When BiZnO₃ [R3, No. 146] is calculated with r²SCAN, the powder SHG coefficient is 28.4 pm/V, the maximum second-order NLO coefficient d for co-polarized fundamental and SH waves is 40.9 pm/V and the Miller's ratio is 0.174 pm/V.

We ran r2SCAN+rVV10 on 6H-cadmium iodide [P3̄m1, No. 164] and found that its phonon cut-off frequency ν_max is 150 cm⁻¹, its centroid of the phonon DOS is 80 cm⁻¹, its Debye characteristic temperature from the first moment of the phonon spectrum is 153 K, its width of the largest phonon bandgap is 0 cm⁻¹, its zero-point energy (ZPE) is 14.8 meV atom⁻¹ and its gravimetric heat capacity at constant volume (298 K) is 0.201 J/g·K. In experiments on CdI2 (CdI2 type, P-3m1), the Debye temperature is 123.7 K (298 K, from elastic constants, Hill average from single-crystal constants, Brillouin scattering).